DFT results

When an O atom (bonded to 3 In and 1 Zn; 3.57 Å from the defect) at an O vacancy (charge +2; the missing O was bonded to 4 In; nearest metals In at 2.3 Å, In at 2.4 Å, In at 2.5 Å, In at 2.6 Å and Ga at 3.5 Å) in non-crystalline In–Ga–Zn oxide with [In]:[Ga]:[Zn] = 3:1:2 is calculated with HSE06 on r2SCAN geometries (remark: such values missed their lab check; a learned potential made the glass), the oxygen-17 quadrupolar coupling C_Q is -1.88 MHz. We ran LAK on r2SCAN geometries on an O atom (bonded to 2 In, 1 Ga and 1 Zn; 2.71 Å from the defect) at an O vacancy holding one H (charge -1; as H on metal; the missing O was bonded to 1 Ga and 3 Zn; nearest metals Zn at 1.7 Å, Ga at 2.1 Å, Zn at 2.5 Å, Zn at 2.8 Å and In at 2.8 Å) in amorphous In-Ga-Zn oxide (In:Ga:Zn = 2:1:2) (remark: such values missed their lab check; a learned potential made the glass; it may ionize in a larger cell; metals trap two of the electrons, and in HSE06 such forms are almost never as stable as charge +1) and found that its oxygen-17 quadrupolar coupling C_Q is -2.28 MHz. When an O atom (bonded to 2 In and 2 Zn; 3.54 Å from the defect) (the higher in coupling of 2 such) at an O vacancy holding two H (charge +2; as one H on metal and a hydroxyl; the missing O was bonded to 4 In; nearest metals In at 2.1 Å, In at 2.3 Å, In at 2.3 Å, In at 2.7 Å and Zn at 3.7 Å) in non-crystalline In-Zn oxide of metal composition In:Zn = 2:1 is calculated with HSE06 on r2SCAN geometries (remark: such values missed their lab check; a learned potential made the glass), the oxygen-17 quadrupolar coupling C_Q is 1.89 MHz. When an O atom (bonded to 1 Ga and 3 Zn; 2.82 Å from the defect) at interstitial H (charge +1; as a hydroxyl; nearest metals In at 2.6 Å, Zn at 2.7 Å, In at 2.8 Å, Zn at 2.9 Å and In at 3.0 Å) in non-crystalline In–Ga–Zn oxide with [In]:[Ga]:[Zn] = 1:2:1 is calculated with DFT-r2SCAN (remark: such values missed their lab check; a learned potential made the glass), the oxygen-17 quadrupolar coupling C_Q is 2.07 MHz and the η_Q is 0.89. We ran HSE06 on r2SCAN geometries on an O atom (bonded to 2 Ga and 1 Zn; 3.83 Å from the defect) at interstitial H (charge +1; as a hydroxyl; nearest metals Ga at 2.4 Å, Zn at 2.5 Å, Ga at 2.5 Å, Ga at 2.6 Å and Zn at 3.3 Å) in amorphous Ga-Zn oxide (Ga:Zn = 2:1) (remark: such values missed their lab check; a learned potential made the glass) and found that its oxygen-17 quadrupolar coupling C_Q is 5.34 MHz. When an O atom (bonded to 2 Ga and 1 Zn; 2.32 Å from the defect) at an O vacancy with two H 2.7 and 4.2 Å away (charge +2; as one H on metal and a hydroxyl; the missing O was bonded to 3 Ga; the metals nearest to the vacant site are Ga at 2.0 Å, Ga at 2.1 Å, Ga at 2.4 Å, Ga at 2.8 Å and Ga at 3.4 Å) in non-crystalline Ga-Zn oxide of metal composition Ga:Zn = 5:1 is calculated with DFT-r2SCAN (remark: such values missed their lab check; a learned potential made the glass), the oxygen-17 quadrupolar coupling C_Q is 6.37 MHz and the η_Q is 0.37. When an O atom (bonded to 2 Ga and 1 Zn; to 1 In, 1 Ga and 1 Zn without the defect; 2.12 Å from the defect) at an O vacancy holding one H (charge -1; as H on metal; the missing O was bonded to 1 In, 2 Ga and 1 Zn; nearest metals Zn at 1.9 Å, Ga at 1.9 Å, In at 2.5 Å, Ga at 2.9 Å and Ga at 3.1 Å) in amorphous form of InGaZnO4 is calculated with LAK on r2SCAN geometries (remark: such values missed their lab check; a learned potential made the glass; it may ionize in a larger cell; metals trap two of the electrons, and in HSE06 such forms are almost never as stable as charge +1; includes a lasting rearrangement of the glass), the oxygen-17 quadrupolar coupling C_Q is 4.47 MHz. When an O atom (neighbours Ga at 1.82 Å (which has 4 O), Ga at 1.97 Å (4 O), In at 2.10 Å (5 O); 2.28 Å from the defect) at an O vacancy (charge +2; the missing O was bonded to 1 In and 2 Ga; nearest metals Ga at 2.2 Å, In at 2.3 Å, Ga at 2.7 Å, Ga at 2.9 Å and Ga at 3.3 Å) in non-crystalline In-Ga oxide of metal composition In:Ga = 1:5 is calculated with HSE06 on r2SCAN geometries (remark: such values missed their lab check; a learned potential made the glass), the oxygen-17 quadrupolar coupling C_Q is 7.26 MHz and the η_Q is 0.19.